Simulation summary

At the B2GP-PLYP-D3(BJ)//ωB97X-D3(BJ) level, the dissociation of an isolated ZrF$_{3}$ molecule into ZrF$_{2}$ and F⁻ upon capture of a free electron (remark: not checked against measurements; a ground state's spin is unsure) shows a thermochemical threshold energy at 0 K of 3.58 eV. At the r2SCAN ΔSCF level, an O atom (of a hydroxyl; neighbours Zn at 2.03 Å (which has 4 O), Zn at 2.05 Å (4 O), Zn at 2.10 Å (4 O); H at 1.003 Å; 1.0 Å from the defect) at interstitial H (charge -1; as a hydroxyl; nearest metals Zn at 2.5 Å, Zn at 2.5 Å, Zn at 2.5 Å, Zn at 2.6 Å and Zn at 3.1 Å) in amorphous InGaZnO_x (In/Ga/Zn molar ratio 1/1/4) (remark: a learned potential made the glass; metals trap two of the electrons, and in HSE06 such forms are almost never as stable as charge +1; without the cell's charged background, about 0.2 eV higher per unit of positive charge) shows a core-level O 1s binding-energy shift (relative to its element's mean in the defect-free film) of 1.43 eV. At the r2SCAN ΔSCF on r2SCAN+rVV10 geometries level, an O atom (bonded to H and C) of intact adsorbed acetic acid on pristine InP(110) (θ = 0.68 nm⁻²) (remark: its lab check passed, but had no case like this; less sure, as electrons probably drifted into a level that the hole pulls down) shows a core-level O 1s binding energy (from the vacuum level of the adsorbate-free surface, calibrated to one measured line) of 538.78 eV. At the LDA level, rutile TiO$_{2}$ with 1 Mg_Ti and 1 V_O per 8-f.u. cell (most stable candidate in the search, +2% biaxially strained (001) layer with Cm symmetry, rutile prototype axes with b ≥ a, monodomain at 0 K with no strain relaxation) (remark: the same calculation in r2SCAN+rVV10 missed its lab check; functionals disagree on whether it's polar; undoped rutile TiO2 comes out much too soft) shows a mean static permittivity of 83.4, a static permittivity normal to the film of 107, a static permittivity along a of 71.5, a static permittivity along b of 71.5 and a static permittivity along c of 107.